Simulation summary

GeSeTe in Pmm2, two-dimensional structure, 2 layers thick by r2SCAN+rVV10 -> calculated E_gap 0.00 eV
BaPdS2, (110)-oriented slab, thickness: approx. 11 Å by WC -> conduction band minimum below the vacuum level 2.72 eV
NbMn4In in F-43m, neutral V(In), 24-atom host supercell by HISS -> DOS within ~0.4 eV of EF 0.246 states/eV per atom, spin polarisation in the vicinity of the Fermi level 10.00 %, net μ_spin per cell 53.07 μ_B, largest atomic spin magnetic moment 4.107 μ_B
Sc3Ni2In4 in P-6, Cd(In) (11-fold site), on 1 of 12 sublattice sites by optPBE-vdW (remark: doubtful: it includes the strain energy of another functional's geometry) -> substitution energy E_sub 0.07 eV
(0001)-oriented Mg2RuSn surface in P63/mmc, 8.6 Å slab by PBEsol+DMFT -> maximum dynamically screened moment of a d shell in the paramagnetic state 0.108 μ_B, largest equal-time local magnetic moment of any d shell 1.353 μ_B, m*/m_band 1.119
BaPbFeNbO6 in F-43m by SCAN -> largest atomic spin magnetic moment 4.105 μ_B
GeTe2 (germanium ditelluride) in I-42d, (110) slab, 8.2 Å slab by r²SCAN (remark: doubtful: it includes the strain energy of another functional's geometry) -> surface energy σ 0.47 J m⁻²
Mg2Cr2O7 in C2/m by r2SCAN+rVV10 -> cell volume per atom 11.6 Å3/atom